DFT results

Compound  Space group  System  Functional  Remark  Result
m-zirconia  -  (Nb_Zr–F_i) defect complex, charge -1, spin 1/2, about C1 symmetry, nucleus: Nb with 7 O at 1.97 to 2.39 Å, part of the defect and with the most spin  PBEsol on HSE06 geometries  -  net unpaired spin inside the atomic Voronoi polyhedron 0.663 electrons
2H-molybdenum disulfide  -  N_S center, spin state with total moment 1 μB for defect charge 0 and 0 μB for defect charge -1  r2SCAN meta-GGA  depends on the cell's size; such values missed their lab check  ΔE_rel at q = 0, initial geometry q = -1 0.02 eV; Huang–Rhys factor S for relaxation in charge state 0 from the geometry of charge state -1 0.51; effective phonon energy at charge 0, 0/-1 configuration coordinate 28 meV; ΔE_rel at q = -1, initial geometry q = 0 0.02 eV; Huang–Rhys factor S for relaxation in charge state -1 from the geometry of charge state 0 0.53; effective phonon energy at charge -1, 0/-1 configuration coordinate 30 meV
amorphous oxide with a metal composition of In:Ga:Zn = 3:2:1  -  Zn atom (bonded to 5 O; 3.55 Å from the defect) at interstitial H (charge +1; as a hydroxyl; nearest metals Ga at 2.4 Å, Ga at 2.6 Å, Ga at 2.6 Å, In at 2.6 Å and In at 2.9 Å)  r2SCAN meta-GGA  not checked against measurements; a learned potential made the glass; without the cell's charged background, about 0.2 eV higher per unit of positive charge; with the core hole its sign may differ  initial-state Zn 1s binding energy relative to the average for zinc in the defect-free film -0.20 eV; change in the atom's initial-state Zn 1s binding energy on introducing the defect 0.14 eV
cubic silicon carbide  F-43m, no. 216  substitutional Si on the C site at the Si-core 90° Shockley partial, Burgers vector 1/6⟨112⟩, line along ⟨110⟩, glide plane (111), core structure: glide set, with the double-period reconstruction, one defect per 12.3 Å of line  dielectric-dependent r2SCAN hybrid on r2SCAN geometries  the same calculation in r2SCAN missed its lab check in Si  dislocation binding energy of the defect with charge 0, positive if attractive 2.40 eV
HZO  Pc, no. 7  (Sc_Hf–Ta_Hf) defect complex, polar orthorhombic phase, Hf and Zr in alternate (001) planes, charge -1, spin 1/2, about C1 symmetry, nucleus: Zr with 7 O at 2.04 to 2.26 Å, 3.44 Å from the atom with the most spin  PBEsol on HSE06 geometries  -  net unpaired spin inside the atomic Voronoi polyhedron 0.026 electrons
OH-terminated amorphous HfO2 (6.7 OH nm⁻²)  -  band of the Hf-Cl stretch of Cl bonded to Hf (mixed with the antisymmetric Hf-O stretch of OH bonded to two Hf; one mode per cell) at the reacting site after the step O-H* + HfCl4 → O-HfCl3* + HCl, A_cell = 1.2 nm²  r2SCAN+rVV10  one small patch, and a learned potential made the glass; the product may have lower forms  ⟨d⟩ of the stretching bonds 2.351 angstrom; Cartesian force constant of the bonded pair projected onto the bond axis 13.4 eV/Å²
cubic AlGa3P4  P-43m, no. 215  Ta_i center, ordered alloy  DD-RSH-CAM  a lower state may be missing; spin-orbit coupling matters here, and is left out; less sure for a partly filled d or f shell; this method missed its lab check  transition level ε(2+/+) measured from the VBM 1.13 eV; transition level ε(2+/+) measured down from the CBM 1.25 eV; transition level ε(+/0) measured from the VBM 1.60 eV; donor ionization energy (+/0) 0.77 eV; acceptor ionization energy (0/−) 2.12 eV; transition level ε(0/−) measured down from the CBM 0.25 eV
ZB Zn0.67Mg0.33O containing scandium dopants on 12.5% of cation sites and compensating cation vacancies at a site fraction of 6.25%  -  fully relaxed, single Zn23Mg16Sc6O48 SQS  r2SCAN+rVV10  not checked against measurements  cell parameter a 4.562 angstrom
chlorinated α-Al2O3 (0001), terminal Cl at 5.1 nm⁻², bridging OH at 5.1 nm⁻²  -  Zr atom (in C6H18N3Zr; bonded to 3 N, and to O and Cl of the surface) of the adsorbed product of the step O-H* + Zr(NMe2)4 → O-Zr(NMe2)3* + HNMe2, adsorbed at a surface density of 0.73 × 10¹⁴ per cm²  r2SCAN+rVV10  the product may have lower forms  shortest Zr-N bond distance 2.00 angstrom; longest Zr–N bond length 2.29 angstrom; r(Zr_ads–O_surf) 2.48 angstrom; r(Zr_ads–Cl_surf) 2.61 angstrom; height above the topmost non-hydrogen atom of the adsorbate-free surface 0.1 angstrom
a-InGaO (In:Ga = 1:2)  -  O atom (bonded to 1 In and 2 Ga at 1.82 to 2.08 Å), quenched, defect-free, sample ID 3  r2SCAN meta-GGA  such values missed their lab check; a learned potential made the glass  ¹⁷O NMR quadrupolar coupling parameter C_Q 4.32 MHz; quadrupolar asymmetry parameter ηQ 0.36
product complex (PC) for the ligand exchange Al(CH3)2Cl(g) + BCl3(g) → Al(CH3)Cl2(g) + BCl2CH3(g)  -  singlet spin state  ωB97M-V//ωB97X-D3(BJ)  not checked against measurements  ΔH_298 with respect to the isolated reactants -138.1 kJ/mol
(2×1)-reconstructed Si(100) surface with one Si–OH and one Si–H per dimer, all Si–OH on the same side of the row  -  surface Si atom (bonded to H and 2 Si, and to Br of the adsorbate; 1.6 Å below the adsorbate-free surface's top heavy atom) beside reacted Br2 (split into 2 × Br (on Si)), adsorbed at a surface density of 0.85 × 10¹⁴ per cm²  HSE06 ΔSCF on r2SCAN+rVV10 geometries  its lab check passed, but had no case like this; the surface is metastable, as it has a lower form; other products may be lower  Si 2p3/2 binding energy (referenced to the vacuum level of the adsorbate-free surface, calibrated to one measured line) 104.80 eV; Si 2p3/2 binding energy shift relative to the substrate peak 1.12 eV